Calculated properties

C11H10Cl2CuIN2S2 (P-1) by r2SCAN+SOC => valence spin splitting 0.00 meV, valence spin splitting coefficient α 0.00 eV Å, conduction spin splitting 0.00 meV, conduction spin splitting coefficient α 0.00 eV Å
NaBi(CO3)2 (C2/c) by r2SCAN+SOC => valence spin splitting 0.00 meV, valence spin splitting coefficient α 0.00 eV Å, conduction spin splitting 0.00 meV, conduction spin splitting coefficient α 0.00 eV Å
ZrH2Cl6 (C2/c) by r2SCAN+SOC => valence spin splitting 0.00 meV, valence spin splitting coefficient α 0.00 eV Å, conduction spin splitting 0.00 meV, conduction spin splitting coefficient α 0.00 eV Å
Tl3Cd2F7 (I4/mmm) by r2SCAN+SOC => valence spin splitting 0.00 meV, valence spin splitting coefficient α 0.00 eV Å, conduction spin splitting 0.00 meV, conduction spin splitting coefficient α 0.00 eV Å
Cs2NaCl3 (Cmcm) by r2SCAN+SOC => valence spin splitting 0.00 meV, valence spin splitting coefficient α 0.00 eV Å, conduction spin splitting 0.00 meV, conduction spin splitting coefficient α 0.00 eV Å
Pa(SO4)2F (P-3m1) by r2SCAN+SOC => valence spin splitting 0.00 meV, valence spin splitting coefficient α 0.00 eV Å, conduction spin splitting 0.00 meV, conduction spin splitting coefficient α 0.00 eV Å
Ta2Pt3Se8 (Pbam) by r2SCAN+SOC => valence spin splitting 0.00 meV, valence spin splitting coefficient α 0.00 eV Å, conduction spin splitting 0.00 meV, conduction spin splitting coefficient α 0.00 eV Å
ordered Sn0.75Ge0.25O2 (Immm) by r2SCAN+SOC => valence spin splitting 0.00 meV, valence spin splitting coefficient α 0.00 eV Å, conduction spin splitting 0.00 meV, conduction spin splitting coefficient α 0.00 eV Å
La3CrN5 (I4/mcm) by r2SCAN+SOC => valence spin splitting 0.00 meV, valence spin splitting coefficient α 0.00 eV Å, conduction spin splitting 0.00 meV, conduction spin splitting coefficient α 0.00 eV Å
Ca6P2NBr3 (C2/m) by r2SCAN+SOC => valence spin splitting 0.00 meV, valence spin splitting coefficient α 0.00 eV Å, conduction spin splitting 0.00 meV, conduction spin splitting coefficient α 0.00 eV Å
Li2PbZrF8 (I-4) by r2SCAN+SOC => valence spin splitting 1 meV, conduction spin splitting 130 meV
C11H14O3S2 (P21) by r2SCAN+SOC => valence spin splitting 0.00 meV, conduction spin splitting 1 meV
Na2Tl3AgCl6 (C2/m) by r2SCAN+SOC => valence spin splitting 0.00 meV, valence spin splitting coefficient α 0.00 eV Å, conduction spin splitting 0.00 meV, conduction spin splitting coefficient α 0.00 eV Å
Cs2Na3InO4 (P21/c) by r2SCAN+SOC => valence spin splitting 0.00 meV, valence spin splitting coefficient α 0.00 eV Å, conduction spin splitting 0.00 meV, conduction spin splitting coefficient α 0.00 eV Å
NaTlCaO3 (P21/m) by r2SCAN+SOC => valence spin splitting 0.00 meV, valence spin splitting coefficient α 0.00 eV Å, conduction spin splitting 0.00 meV, conduction spin splitting coefficient α 0.00 eV Å
Cs4NaHf3H2F19 (P21/m) by r2SCAN+SOC => valence spin splitting 0.00 meV, valence spin splitting coefficient α 0.00 eV Å, conduction spin splitting 0.00 meV, conduction spin splitting coefficient α 0.00 eV Å